Sr3SnCl8 (I4/mmm), (110) surface
functional: r²SCAN
specific surface energy: 0.29 J/m2

ordered MgPbAs1.5P0.5 (C2, #5), (31-1)-oriented surface
functional: r2SCAN+rVV10
specific surface energy: 0.60 J/m2

AlIrLi2 (F-43m, #216), (111)-oriented surface
functional: GGA-PBEsol
specific surface energy: 1.13 J/m2

TlPd5As (P4/mmm, #123), (111)-oriented surface
functional: r²SCAN
specific surface energy: 1.28 J/m2